First-principles data

formula  symmetry  case  theory  lowest optical phonon at the zone centre (negative if imaginary) [cm⁻¹]
PbRuTeO6  P312  +2% biaxial strain in the (0001) plane, other dimensions held  DFT-PBEsol  68.21